DFT results

1. amorphous gallium-zinc oxide (1:1 Ga:Zn), Ga atom (bonded to 5 O; to 4 O without the defect; 2.39 Å from the defect) at an O vacancy holding two H (charge +2; as one H on metal and a hydroxyl; the missing O was bonded to 2 Ga and 2 Zn; nearest metals Ga at 1.8 Å, Zn at 2.6 Å, Zn at 2.9 Å, Ga at 3.0 Å and Zn at 3.1 Å): HSE06 on r2SCAN geometries (remark: such values missed their lab check; a learned potential made the glass) quadrupole coupling C_Q of ⁷¹Ga 19.5 MHz
2. amorphous In-Ga-Zn-O (In:Ga:Zn = 5:1:3), Ga atom (bonded to 4 O; 3.22 Å from the defect) at interstitial H (charge -1; as a hydroxyl; nearest metals Ga at 2.4 Å, Ga at 2.6 Å, Zn at 2.6 Å, In at 2.7 Å and In at 2.8 Å): LAK on r2SCAN geometries (remark: such values missed their lab check; a learned potential made the glass; it may ionize in a larger cell; metals trap two of the electrons, and in HSE06 such forms are almost never as stable as charge +1; includes a lasting rearrangement of the glass; the sign means little, as η is near 1) quadrupole coupling C_Q of ⁷¹Ga -13.7 MHz